DFT results

A surface Zr atom (bonded to 6 O; 1.8 Å below the adsorbate-free surface's top heavy atom) beside reacted XeF2 (split into Xe (with no bond to the surface) and 2 × F (on Zr)) on hydroxylated m-ZrO2(-111) slab with 4.5 bridge-bonded OH per nm² of surface (0.75 nm⁻² coverage) was studied in PBEsol ΔSCF on r²SCAN+rVV10 geometries (remark: its lab check passed, but had no case like this; its calibration, in a metal, may not carry over; other products may be lower; less sure for a transition metal in a compound), where its core-level Zr 3d5/2 binding energy (from the vacuum level of the adsorbate-free surface, calibrated to one measured line) equals 185.78 eV. Within HSE06 ΔSCF on r²SCAN+rVV10 geometries, a Zr atom (in C4H13N2Zr; bonded to H and 2 N, and to 2 O of the surface) of the adsorbed product of the step O-Zr(NMe2)3* → O-ZrH(NMe2)2* + MeN=CH2 (earlier: Zr(NMe2)4 binds at O-H and loses NMe2 as HNMe2) on α-cristobalite SiO2(101) slab with single (Q3) silanols at a coverage of 4.9 nm⁻² (0.61 nm⁻² coverage) (remark: its lab check passed, but had no case like this; its calibration, in a metal, may not carry over; the product may have lower forms; less sure for a transition metal in a compound) is found to have a core-level Zr 3d5/2 binding energy (from the vacuum level of the adsorbate-free surface, calibrated to one measured line) of 186.11 eV.